DFT results

GaB2N2P (P3m1), on the lattice of AlB2N2P; rVV10 (remark: doubtful); electronic DOS in a window of about ±0.4 eV centered on the Fermi energy 0.108 states/eV per atom
MgSn₄Se₅ (R3̄m, rhombohedral); DFT-LDA; formation energy -0.52 eV/atom
Ta4Nb4MnFe (Cmmm), +0.8% uniaxial strain along [010]; r2SCAN meta-GGA; electronic DOS in a window of about ±0.2 eV centered on the Fermi energy 0.678 states/eV per atom; uniaxial tensile stress (negative in compression) 1.948 GPa
ZrRhAuZn (I4̄m2, tetragonal); DFT (PBEsol) (remark: doubtful: two programs disagree under PBEsol); free-carrier plasma energy averaged over all directions 1.745 eV; ħω_p,c 1.396 eV; (ρλ)_c 64.10 10⁻¹⁶ Ω m²
AlGa2AsO7 (Cm); SevenNet-0 (machine-learned potential) (remark: without LO-TO splitting); highest-frequency Γ mode without LO–TO splitting 951 cm⁻¹
Y₆NbS₁₂ (R3̄, rhombohedral); DFT (PBEsol); electronic DOS in a window of about ±0.4 eV centered on the Fermi energy 0.459 states/eV per atom; Hill-averaged shear modulus G_H 12.73 GPa; Hill-averaged Young's modulus 36.00 GPa; elastic constant C11 101.0 GPa; elastic constant C12 70.34 GPa; elastic constant C13 46.90 GPa
Sr2PdSn3 (Cm); DFT (PBEsol); lowest zone-center optical phonon frequency (negative if imaginary) 66.99 cm⁻¹; electron-phonon coupling constant λ 0.300; mean free path of electrons at 300 K 7.786 nm
SrHf₂Pt₂ (I4/mmm, tetragonal); r2SCAN meta-GGA; (ρλ)_c 23.24 10⁻¹⁶ Ω m²
Mg₃Sn₃Zn₂O₈ (P4mm, tetragonal); r2SCAN meta-GGA; crystal density 5.575 g/cc; nearest-neighbor distance averaged over all atoms 2.075 Å; a-axis lattice constant 3.102 Å; lattice parameter c 21.29 Å; ⟨d⟩ from the Sn site to its 6 NNs 2.468 Å
MgScNiCu (F4̄3m, cubic); PBEsol+DMFT; largest persistent d-electron local moment in the paramagnet 0.075 μ_B; highest instantaneous on-site magnetic moment of the d electrons 0.956 μ_B; quasiparticle mass enhancement factor m*/m_b 1.106
Mo₃TiC₂Sn₂ (P3m1, trigonal); DFT (PBEsol) (remark: without LO-TO splitting); highest-frequency Γ mode without LO–TO splitting 672 cm⁻¹
cubic zinc sulphide, (111)-plane biaxial strain: +1%; PET-OMat-S (machine-learned potential); strain energy per atom 1.817 meV/atom; mean in-plane normal stress in the tension-positive convention 1.430 GPa